Simulation summary

Formula; Symmetry; Case; Functional; Result
ZnPb; P-6m2; on the lattice of CdPb; DFT (PBEsol); "mean distance to the nearest neighbour 3.282 Å; mean distance from the Zn site to its 12 nearest neighbours 3.331 Å"
ordered In0.2Ga0.4Al0.4As; Imm2, #44; at the lattice parameters of InGa2Al2Sb5; DFT (PBE); "mean distance to the nearest neighbour 2.691 Å; mean distance from the As site to its 4 nearest neighbours 2.731 Å"
TaAsO5; Pnma, #62; under +3.6% shear between [100] and [001]; DFT (PBE); "mean distance to the nearest neighbour 1.762 Å; shortest distance from Ta to its first shell of neighbours 1.911 Å; longest distance from Ta to its first shell of neighbours 2.059 Å"
Au6SbAsO8; P23, #195; at the lattice parameters of Ag6SbAsO8; r2SCAN meta-GGA; "mean distance to the nearest neighbour 2.046 Å; mean distance from the Au site to its 4 nearest neighbours 2.347 Å"
LaAlY2O6; P3m1, #156; at the lattice parameters of LaScY2O6; DFT (PBE); "mean distance to the nearest neighbour 2.213 Å; mean distance from the Al site to its 4 nearest neighbours 2.071 Å"
ordered Ge0.5Si0.5O2; Cmmm, #65; under +4.5% shear between [010] and [100]; DFT (PBE); "mean distance to the nearest neighbour 1.824 Å; shortest distance from Si to its first shell of neighbours 1.809 Å; longest distance from Si to its first shell of neighbours 1.823 Å"
SiGe2N4; P2_1/m, #11; under +1.5% shear between [001] and [010]; DFT (PBE); "mean distance to the nearest neighbour 1.788 Å; shortest distance from N to its first shell of neighbours 1.739 Å; longest distance from N to its first shell of neighbours 1.871 Å"
zirconium orthosilicate; Imm2, #44; at the lattice parameters of GeSiO4; DFT (PBE); "mean distance to the nearest neighbour 1.689 Å; mean distance from the Zr site to its 4 nearest neighbours 1.945 Å"
ordered Hf0.5Ti0.5Ge0.5Si1.5; C2, #5; under +4.5% shear between [001] and [010]; DFT-LDA; "mean distance to the nearest neighbour 2.566 Å; shortest distance from Si to its first shell of neighbours 2.541 Å; longest distance from Si to its first shell of neighbours 3.373 Å"
Ti6GaBSb; P-6, #174; +1% strain along [0001], no Poisson relaxation; DFT (PBE); "mean distance to the nearest neighbour 2.551 Å; shortest distance from Ga to its first shell of neighbours 2.745 Å; longest distance from Ga to its first shell of neighbours 2.753 Å"
Li3AuBr4; I4/mmm, #139; at the lattice parameters of Li3AuCl4; DFT (PBE); "mean distance to the nearest neighbour 2.590 Å; mean distance from the Br site to its first shell of neighbours 2.645 Å"
ordered LaNi4Al0.5Ga0.5; P-6m2, #187; under +2.25% shear between [1-100] and [0001]; DFT (PBEsol); "mean distance to the nearest neighbour 2.482 Å; shortest distance from Ga to its first shell of neighbours 2.404 Å; longest distance from Ga to its first shell of neighbours 2.465 Å"